Computed values

* glassy Ga$_{2}$O$_{3}$, Ga atom (neighbours O at 1.90, 1.94, 1.96, 1.96 and 1.98 Å; nearest metal Ga at 2.88 Å; 2.7 Å from the defect) at an O vacancy (charge +2; the missing O was bonded to 4 Ga; nearest metals Ga at 2.0 Å, Ga at 2.1 Å, Ga at 2.5 Å, Ga at 2.7 Å and Ga at 3.1 Å): r2SCAN ΔSCF (remark: not checked against measurements; a learned potential made the glass; without the cell's charged background, about 0.2 eV higher per unit of positive charge) Ga 2p core-level binding energy shift relative to the Ga average in the defect-free film 0.18 eV
* amorphous In-Ga oxide (In:Ga = 1:5), Ga atom (neighbours O at 1.79, 1.83 and 1.87 Å; H at 1.64 Å; nearest metal Ga at 3.04 Å; 1.64 Å from the defect) at an O vacancy holding one H (charge +1; as H on metal; the missing O was bonded to 1 In and 2 Ga; nearest metals Ga at 1.7 Å, Ga at 1.8 Å, In at 2.6 Å, Ga at 3.3 Å and In at 3.7 Å): LAK ΔSCF on r2SCAN geometries (remark: not checked against measurements; a learned potential made the glass; without the cell's charged background, about 0.2 eV higher per unit of positive charge) Ga 2p core-level binding energy shift relative to the Ga average in the defect-free film 0.05 eV
* amorphous ternary oxide containing gallium and zinc in a mole ratio of 5 to 1, Ga atom (with a share of the trapped electrons; neighbours O at 1.90, 1.93 and 2.04 Å; nearest metal Ga at 2.51 Å; 2.11 Å from the defect) at an O vacancy holding one H (charge -1; as H on metal; the missing O was bonded to 3 Ga; nearest metals Ga at 1.6 Å, Ga at 2.1 Å, Ga at 2.2 Å, Zn at 3.2 Å and Ga at 3.6 Å): LAK ΔSCF on r2SCAN geometries (remark: not checked against measurements; a learned potential made the glass; metals trap two of the electrons; without the cell's charged background, about 0.2 eV higher per unit of positive charge) Ga 2p core-level binding energy shift relative to the Ga average in the defect-free film -0.22 eV